Simulation summary

compound; space group; system; theory; ionization potential [eV]
MgO4Te; P2_1/c, no. 14; (011) surface plane; r²SCAN; 8.0
Ag2S2SnTe; Cmc2_1, no. 36; (100) surface plane; r²SCAN+rVV10; 5.5
BaO3Zn2; Cmc2_1, no. 36; (010) surface plane; r²SCAN; 4.8
CrO7RbV2; P2_1/c, no. 14; (110) surface plane; r²SCAN+U; 5.9
ZnBeS2; R3m; (11-20) surface; r²SCAN; 6.3
Sr4As2O; I4/mmm; (001) surface; r²SCAN; 3.2
SrSiO3; P-1; (001) surface; r²SCAN; 5.5
brannerite-type magnesium metavanadate; -; (001) surface plane; r²SCAN; 7.4
sillenite Bi12GeO20; -; (301) surface plane; r²SCAN; 5.3
ordered GaAl2O5; Pnnm, no. 58; (100) surface plane; r²SCAN; 7.4
InTe3Y; Ama2, no. 40; (010) surface plane; r²SCAN+rVV10; 5.7
monocalcium aluminate (CaAl2O4); P2_1/m, no. 11; (010) surface plane; r²SCAN; 5.6